According to HSE06, N_O near the a-Al2O3/a-InGaZnO4 interface (mixed Al/Ga/In coordination (1/1/1), 0.6 Å inside a-InGaZnO4 from interface 2) (remark: one site in one model; a metastable level; the glass itself may hold the carrier; includes a wider rearrangement of the stack; not converged with the cell's size; an unsure charge correction; this method missed its lab check; includes rebonding) has an optical (vertical) transition level ε_opt(+3→+2) with respect to the valence band maximum of amorphous InGaZnO4 of 3.03 eV, a Franck-Condon relaxation energy in charge state +2 after the vertical transition from +3 of 1.40 eV, an optical (vertical) transition level ε_opt(+2→+3) with respect to the valence band maximum of amorphous InGaZnO4 of 0.34 eV, a Franck-Condon relaxation energy in charge state +3 after the vertical transition from +2 of 1.29 eV and a ΔQ between the relaxed geometries of charge states +3 and +2 of 5.3 amu^½ Å.